Computed values

According to r²SCAN+rVV10, Ruddlesden-Popper Sr2TiO4 with 4 Ca for Sr in 4 formula units (lowest arrangement found, stress-free, space group P-421m, the ideal Ruddlesden-Popper cell's axes a ≤ b) (remark: this method missed its lab check) has a soft-mode frequency along a of 161 cm-1, a soft-mode frequency along b of 161 cm-1, a soft-mode frequency along c of 263 cm-1, a soft-mode share of the ionic permittivity along a of 0.66, a soft-mode share of the ionic permittivity along b of 0.66 and a soft-mode share of the ionic permittivity along c of 0.14.
According to r²SCAN+rVV10, perovskite SrTiO₃:Ba (4 Ba_Sr per 8 f.u.) (one quasi-random cell, (001) film clamped to the lattice of SrRuO3, space group P42mc, pseudocubic axes a ≤ b) (remark: this method missed its lab check; for one orientation of the dopants; the cell is polar, so this may be a frozen ferroelectric's response; r2SCAN+rVV10 missed a lab check of how strain shifts anatase's soft mode; omits the quantum motion that keeps real SrTiO3 non-polar) has a soft-mode frequency along a of 77 cm-1, a soft-mode frequency along b of 77 cm-1, a soft-mode frequency along c of 165 cm-1, a soft-mode share of the ionic permittivity along a of 0.95, a soft-mode share of the ionic permittivity along b of 0.95 and a soft-mode share of the ionic permittivity along c of 0.25.
At the r²SCAN+rVV10 level, a rutile TiO₂ supercell (16 formula units) containing 1 oxygen vacancy and 2 Al substituting for Ti (lowest arrangement found, (100) film at +1% biaxial strain, space group P1, the ideal rutile cell's axes) (remark: this method missed its lab check; the rutile cell can't hold a distortion that may lower it; the cell is polar, so this may be a frozen ferroelectric's response; r2SCAN+rVV10 missed a lab check of how strain shifts anatase's soft mode; undoped rutile TiO2 comes out much too soft) shows a soft-mode frequency along a of 79 cm-1, a soft-mode frequency along b of 79 cm-1, a soft-mode frequency along c of 57 cm-1, a soft-mode share of the ionic permittivity along a of 0.22, a soft-mode share of the ionic permittivity along b of 0.27 and a soft-mode share of the ionic permittivity along c of 0.65.
At the PBEsol level, BaTiO₃ perovskite ((001) film at -3% biaxial strain, space group P4mm, pseudocubic axes a ≤ b) (remark: the same calculation in r2SCAN+rVV10 missed its lab check; the cell is polar, so this may be a frozen ferroelectric's response; r2SCAN+rVV10 missed a lab check of how strain shifts anatase's soft mode) shows a soft-mode frequency along a of 165 cm-1, a soft-mode frequency along b of 165 cm-1, a soft-mode frequency along c of 163 cm-1, a soft-mode share of the ionic permittivity along a of 0.95, a soft-mode share of the ionic permittivity along b of 0.95 and a soft-mode share of the ionic permittivity along c of 0.51.
According to r²SCAN+rVV10, Ruddlesden-Popper-type Ca₃Hf₂O₇ (stress-free, space group Cmc21, the ideal Ruddlesden-Popper cell's axes a ≤ b) (remark: this method missed its lab check) has a soft-mode frequency along a of 177 cm-1, a soft-mode frequency along b of 177 cm-1, a soft-mode frequency along c of 186 cm-1, a soft-mode share of the ionic permittivity along a of 0.12, a soft-mode share of the ionic permittivity along b of 0.12 and a soft-mode share of the ionic permittivity along c of 0.32.
According to r²SCAN+rVV10, perovskite SrTiO₃:Cd (1 Cd_Sr per 8 f.u.) (stress-free, space group C2, pseudocubic axes a ≤ b ≤ c) (remark: this method missed its lab check; functionals disagree on whether it's polar; the cell is polar, so this may be a frozen ferroelectric's response; omits the quantum motion that keeps real SrTiO3 non-polar) has a soft-mode frequency along a of 55 cm-1, a soft-mode frequency along b of 55 cm-1, a soft-mode frequency along c of 55 cm-1, a soft-mode share of the ionic permittivity along a of 0.20, a soft-mode share of the ionic permittivity along b of 0.20 and a soft-mode share of the ionic permittivity along c of 0.41.
According to LDA, perovskite SrTiO₃:Hf (1 Hf_Ti per 4 f.u.) ((001) film clamped to the lattice of SrRuO3, space group P1, pseudocubic axes a ≤ b) (remark: the same calculation in r2SCAN+rVV10 missed its lab check; functionals give different space groups; for one orientation of the dopants; the cell is polar, so this may be a frozen ferroelectric's response; r2SCAN+rVV10 missed a lab check of how strain shifts anatase's soft mode; omits the quantum motion that keeps real SrTiO3 non-polar) has a soft-mode frequency along a of 84 cm-1, a soft-mode frequency along b of 84 cm-1, a soft-mode frequency along c of 175 cm-1, a soft-mode share of the ionic permittivity along a of 0.33, a soft-mode share of the ionic permittivity along b of 0.36 and a soft-mode share of the ionic permittivity along c of 0.25.
According to PBEsol, anatase TiO2 with 2 Lu for Ti and 1 O vacancy in 8 formula units (lowest arrangement found, stress-free, space group P1, the ideal anatase cell's axes a ≤ b) (remark: the same calculation in r2SCAN+rVV10 missed its lab check; the anatase cell is probably only metastable; the anatase cell is partly reconstructed) has a soft-mode frequency along a of 509 cm-1, a soft-mode frequency along b of 120 cm-1, a soft-mode frequency along c of 240 cm-1, a soft-mode share of the ionic permittivity along a of 0.15, a soft-mode share of the ionic permittivity along b of 0.15 and a soft-mode share of the ionic permittivity along c of 0.12.
At the LDA level, perovskite SrTiO₃ with 1 Sr replaced by Y and 1 Ti by Al in a supercell of 8 formula units (one quasi-random cell, stress-free, space group P1, pseudocubic axes a ≤ b ≤ c) (remark: the same calculation in r2SCAN+rVV10 missed its lab check; the cell is polar, so this may be a frozen ferroelectric's response; omits the quantum motion that keeps real SrTiO3 non-polar) shows a soft-mode frequency along a of 86 cm-1, a soft-mode frequency along b of 82 cm-1, a soft-mode frequency along c of 86 cm-1, a soft-mode share of the ionic permittivity along a of 0.18, a soft-mode share of the ionic permittivity along b of 0.17 and a soft-mode share of the ionic permittivity along c of 0.12.
According to PBEsol, an anatase cell of 8 TiO₂ units with zinc replacing 1 of the titanium atoms and 2 H in the interstices (lowest arrangement found, stress-free, space group P1, the ideal anatase cell's axes a ≤ b) (remark: the same calculation in r2SCAN+rVV10 missed its lab check) has a soft-mode frequency along a of 92 cm-1, a soft-mode frequency along b of 99 cm-1, a soft-mode frequency along c of 283 cm-1, a soft-mode share of the ionic permittivity along a of 0.39, a soft-mode share of the ionic permittivity along b of 0.33 and a soft-mode share of the ionic permittivity along c of 0.41.
According to PBEsol, Ruddlesden-Popper Sr₂TiO₄ with 2 La_Sr + 2 Sc_Ti in a supercell of 4 formula units (lowest arrangement found, stress-free, space group Pc, the ideal Ruddlesden-Popper cell's axes a ≤ b) (remark: the same calculation in r2SCAN+rVV10 missed its lab check) has a soft-mode frequency along a of 150 cm-1, a soft-mode frequency along b of 150 cm-1, a soft-mode frequency along c of 200 cm-1, a soft-mode share of the ionic permittivity along a of 0.21, a soft-mode share of the ionic permittivity along b of 0.21 and a soft-mode share of the ionic permittivity along c of 0.29.
According to LDA, rutile-structured TiO₂ with Al-for-Ti and F-for-O substitutions (1 and 1, respectively, per 8-f.u. supercell) (lowest arrangement found, (101) film clamped to the lattice of RuO2, space group P1, the ideal rutile cell's axes) (remark: the same calculation in r2SCAN+rVV10 missed its lab check; for one orientation of the dopants; r2SCAN+rVV10 missed a lab check of how strain shifts anatase's soft mode; undoped rutile TiO2 comes out much too soft) has a soft-mode frequency along a of 68 cm-1, a soft-mode frequency along b of 68 cm-1, a soft-mode frequency along c of 128 cm-1, a soft-mode share of the ionic permittivity along a of 0.19, a soft-mode share of the ionic permittivity along b of 0.15 and a soft-mode share of the ionic permittivity along c of 0.52.
According to r²SCAN+rVV10, Ruddlesden-Popper Sr₂TiO₄ with 4 Sr replaced by Pb per 4 formula units (lowest arrangement found, stress-free, space group P21/m, the ideal Ruddlesden-Popper cell's axes a ≤ b) (remark: this method missed its lab check) has a soft-mode frequency along a of 154 cm-1, a soft-mode frequency along b of 120 cm-1, a soft-mode frequency along c of 191 cm-1, a soft-mode share of the ionic permittivity along a of 0.49, a soft-mode share of the ionic permittivity along b of 0.12 and a soft-mode share of the ionic permittivity along c of 0.44.
At the LDA level, Mg/Nb-substituted SrTiO₃ in the perovskite structure (1 Ti-site Mg and 2 Ti-site Nb per 4 f.u.) (lowest arrangement found, stress-free, space group P1, pseudocubic axes a ≤ b ≤ c) (remark: the same calculation in r2SCAN+rVV10 missed its lab check; functionals disagree on how polar it is; the cell is polar, so this may be a frozen ferroelectric's response; omits the quantum motion that keeps real SrTiO3 non-polar) shows a soft-mode frequency along a of 62 cm-1, a soft-mode frequency along b of 62 cm-1, a soft-mode frequency along c of 46 cm-1, a soft-mode share of the ionic permittivity along a of 0.26, a soft-mode share of the ionic permittivity along b of 0.53 and a soft-mode share of the ionic permittivity along c of 0.53.
At the r²SCAN+rVV10 level, MgO:Be (rock salt, 5 Be_Mg in 16 f.u.) (lowest arrangement found, stress-free, space group P1, pseudocubic axes a ≤ b ≤ c) (remark: this method missed its lab check; the rock-salt cell is probably only metastable) shows a soft-mode frequency along a of 420 cm-1, a soft-mode frequency along b of 420 cm-1, a soft-mode frequency along c of 443 cm-1, a soft-mode share of the ionic permittivity along a of 0.18, a soft-mode share of the ionic permittivity along b of 0.09 and a soft-mode share of the ionic permittivity along c of 0.13.
According to PBEsol, an anatase cell of 16 TiO₂ units in which gallium replaces 1 of the titanium atoms and chlorine replaces 1 of the oxygen atoms (lowest arrangement found, stress-free, space group P1, the ideal anatase cell's axes a ≤ b) (remark: the same calculation in r2SCAN+rVV10 missed its lab check; the cell is polar, so this may be a frozen ferroelectric's response) has a soft-mode frequency along a of 242 cm-1, a soft-mode frequency along b of 232 cm-1, a soft-mode frequency along c of 312 cm-1, a soft-mode share of the ionic permittivity along a of 0.23, a soft-mode share of the ionic permittivity along b of 0.46 and a soft-mode share of the ionic permittivity along c of 0.24.
At the r²SCAN+rVV10 level, KTaO₃ perovskite (stress-free, space group Pm-3m, pseudocubic axes a ≤ b ≤ c) (remark: this method missed its lab check; the soft mode is very sensitive to the pseudopotentials) shows a soft-mode frequency along a of 89 cm-1, a soft-mode frequency along b of 87 cm-1, a soft-mode frequency along c of 87 cm-1, a soft-mode share of the ionic permittivity along a of 0.95, a soft-mode share of the ionic permittivity along b of 0.96 and a soft-mode share of the ionic permittivity along c of 0.96.
According to LDA, SrHfO₃ perovskite ((111) film at -2% biaxial strain, space group P21/c, pseudocubic axes a ≤ b ≤ c) (remark: the same calculation in r2SCAN+rVV10 missed its lab check; r2SCAN+rVV10 missed a lab check of how strain shifts anatase's soft mode) has a soft-mode frequency along a of 135 cm-1, a soft-mode frequency along b of 195 cm-1, a soft-mode frequency along c of 195 cm-1, a soft-mode share of the ionic permittivity along a of 0.14, a soft-mode share of the ionic permittivity along b of 0.23 and a soft-mode share of the ionic permittivity along c of 0.23.
At the PBEsol level, TiO₂ in the rutile structure with Ti partially replaced by Al and Ta (1 and 1, respectively, in 8 formula units) (lowest arrangement found, (110) film clamped to the lattice of IrO2, space group Cm, the ideal rutile cell's axes a ≤ b) (remark: the same calculation in r2SCAN+rVV10 missed its lab check; for one orientation of the dopants; the cell is polar, so this may be a frozen ferroelectric's response; r2SCAN+rVV10 missed a lab check of how strain shifts anatase's soft mode; undoped rutile TiO2 comes out much too soft) shows a soft-mode frequency along a of 21 cm-1, a soft-mode frequency along b of 21 cm-1, a soft-mode frequency along c of 62 cm-1, a soft-mode share of the ionic permittivity along a of 0.59, a soft-mode share of the ionic permittivity along b of 0.59 and a soft-mode share of the ionic permittivity along c of 0.46.
At the r²SCAN+rVV10 level, MgO:Be (rock salt, 2 Be_Mg in 16 f.u.) (one quasi-random cell, (111) film clamped to the lattice of VN, space group P1, pseudocubic axes a ≤ b ≤ c) (remark: this method missed its lab check; r2SCAN+rVV10 missed a lab check of how strain shifts anatase's soft mode) shows a soft-mode frequency along a of 410 cm-1, a soft-mode frequency along b of 486 cm-1, a soft-mode frequency along c of 410 cm-1, a soft-mode share of the ionic permittivity along a of 0.12, a soft-mode share of the ionic permittivity along b of 0.13 and a soft-mode share of the ionic permittivity along c of 0.12.
At the LDA level, rutile TiO2 with 4 Al for Ti and 2 O vacancies in 8 formula units (lowest arrangement found, stress-free, space group P1, the ideal rutile cell's axes a ≤ b) (remark: the same calculation in r2SCAN+rVV10 missed its lab check; the rutile cell is probably only metastable; undoped rutile TiO2 comes out much too soft) shows a soft-mode frequency along a of 130 cm-1, a soft-mode frequency along b of 115 cm-1, a soft-mode frequency along c of 394 cm-1, a soft-mode share of the ionic permittivity along a of 0.20, a soft-mode share of the ionic permittivity along b of 0.28 and a soft-mode share of the ionic permittivity along c of 0.17.
At the LDA level, the rutile phase of TiO₂ ((111) film strained 50% of the way to the lattice of RuO2, space group C2/m, the ideal rutile cell's axes a ≤ b) (remark: the same calculation in r2SCAN+rVV10 missed its lab check; its symmetry isn't settled; r2SCAN+rVV10 missed a lab check of how strain shifts anatase's soft mode; undoped rutile TiO2 comes out much too soft) shows a soft-mode frequency along a of 103 cm-1, a soft-mode frequency along b of 103 cm-1, a soft-mode frequency along c of 74 cm-1, a soft-mode share of the ionic permittivity along a of 0.63, a soft-mode share of the ionic permittivity along b of 0.63 and a soft-mode share of the ionic permittivity along c of 0.53.
According to PBEsol, TiO₂ in the rutile structure with Ti partially replaced by Zn and Ta (2 and 4, respectively, in 12 formula units) (lowest arrangement found, stress-free, space group Cmm2, the ideal rutile cell's axes a ≤ b) (remark: the same calculation in r2SCAN+rVV10 missed its lab check; undoped rutile TiO2 comes out much too soft) has a soft-mode frequency along a of 148 cm-1, a soft-mode frequency along b of 148 cm-1, a soft-mode frequency along c of 122 cm-1, a soft-mode share of the ionic permittivity along a of 0.54, a soft-mode share of the ionic permittivity along b of 0.54 and a soft-mode share of the ionic permittivity along c of 0.17.
At the PBEsol level, perovskite SrTiO3 ((110) film at +1% biaxial strain, space group Cc, pseudocubic axes a ≤ b) (remark: the same calculation in r2SCAN+rVV10 missed its lab check; the cell is polar, so this may be a frozen ferroelectric's response; r2SCAN+rVV10 missed a lab check of how strain shifts anatase's soft mode; omits the quantum motion that keeps real SrTiO3 non-polar) shows a soft-mode frequency along a of 49 cm-1, a soft-mode frequency along b of 49 cm-1, a soft-mode frequency along c of 34 cm-1, a soft-mode share of the ionic permittivity along a of 0.16, a soft-mode share of the ionic permittivity along b of 0.16 and a soft-mode share of the ionic permittivity along c of 0.25.